DFT results

We ran r²SCAN+rVV10 on (1,3-cyclohexadiene)(p-cymene)ruthenium adsorbed on a full inhibitor layer of bis(dimethylamino)dimethylsilane (bound by SiMe2(NMe2)2 + H* → SiC4H12N* + C2H7N; 2.1 per nm²), less one molecule per cell, on amorphous SiO₂ surface bearing 4.1 OH groups per nm² (1.45 nm² cell) (remark: not checked against measurements; one patch of a glass that a learned potential made; the reference layer relaxed to a lower form; the slab has a lower form) and found that its adsorption energy for molecular (undissociated) adsorption, negative if favorable is -0.95 eV.
When an O atom (bonded to 1 Ga and 2 Zn at 1.84 to 1.92 Å) in amorphous InGaZnO₄ cooled from the melt at 270 K/ps (defect-free, quenched sample 2) is calculated with r2SCAN (remark: such values missed their lab check; a learned potential made the glass), the ¹⁷O quadrupolar coupling constant C_Q is 4.93 MHz and the EFG asymmetry parameter η is 0.69.